Calculated properties

Q: What does HSE06 (partly with r2SCAN force constants) + T-matrix and Boltzmann transport give for the point defect Cl(i) in zincblende boron phosphide in F-43m, no. 216 (charge +1, defect conc. 1E20 cm-3, w/o free-carrier scattering) (remark: the same calculation in r2SCAN missed its lab check on dopants that give free carriers; from a small supercell, whose images affect the defect strongly)?
A: The average phonon-defect scattering rate at 1.5 THz due to force-constant changes only is 0.027 ns⁻¹, the average phonon-defect scattering rate at 2 THz due to force-constant changes only is 0.088 ns⁻¹, the average phonon-defect scattering rate at 3 THz due to force-constant changes only is 0.52 ns⁻¹, the average phonon-defect scattering rate at 4 THz due to force-constant changes only is 2.3 ns⁻¹, the average phonon-defect scattering rate at 6 THz due to force-constant changes only is 75 ns⁻¹ and the average phonon-defect scattering rate at 8 THz due to force-constant changes only is 91 ns⁻¹.

Task: estimate the HSE06 (partly with r2SCAN force constants) + T-matrix and Boltzmann transport result for the point defect P(O) in cubic indium oxide (1E20 defects/cm3 of charge +3, P shifted off its lattice site (interstitial-like, adjacent vacancy), phonon scattering by carriers not included) (remark: the same calculation in r2SCAN missed its lab check on dopants that give free carriers; the defect's scattering is probably a little low).
Answer: average phonon-defect scattering rate at 0.5 THz due to force-constant changes only 0.30 ns⁻¹, average phonon-defect scattering rate at 1 THz due to force-constant changes only 5.8 ns⁻¹, average phonon-defect scattering rate at 1.5 THz due to force-constant changes only 50 ns⁻¹, average phonon-defect scattering rate at 2 THz due to force-constant changes only 200 ns⁻¹, average phonon-defect scattering rate at 3 THz due to force-constant changes only 180 ns⁻¹ and average phonon-defect scattering rate at 4 THz due to force-constant changes only 170 ns⁻¹

Task: estimate the r2SCAN + T-matrix and Boltzmann transport result for a vanadium dopant on a Zn site in ZnInGaO4 (indium gallium zinc oxide) in R3m, no. 160 (modeled as ordered, q = +3 defects at 1E20/cm³, no phonon scattering by electrons or holes) (remark: this method missed its lab check on dopants that give free carriers; the defect's scattering is probably a little low; the real, disordered material conducts heat much less well).
Answer: average phonon-defect scattering rate at 0.5 THz due to force-constant changes only 0.077 ns⁻¹ and average phonon-defect scattering rate at 1 THz due to force-constant changes only 1.9 ns⁻¹

Task: estimate the PBEsol (partly with r2SCAN force constants) + T-matrix and Boltzmann transport result for the point defect P(O) in monoclinic hafnium oxide in P2_1/c, no. 14 (3-fold O site, q = +1, relaxed to an off-site P_i–V_O-like geometry, no phonon–carrier scattering, defect density 1e20 cm⁻³) (remark: the same calculation in r2SCAN missed its lab check on dopants that give free carriers; the defect's scattering is probably a little low; the host's anharmonic force constants fit less well than usual).
Answer: average phonon-defect scattering rate at 1.5 THz due to force-constant changes only 9.8 ns⁻¹, average phonon-defect scattering rate at 2 THz due to force-constant changes only 39 ns⁻¹, average phonon-defect scattering rate at 3 THz due to force-constant changes only 73 ns⁻¹, average phonon-defect scattering rate at 4 THz due to force-constant changes only 84 ns⁻¹, average phonon-defect scattering rate at 6 THz due to force-constant changes only 120 ns⁻¹ and average phonon-defect scattering rate at 8 THz due to force-constant changes only 120 ns⁻¹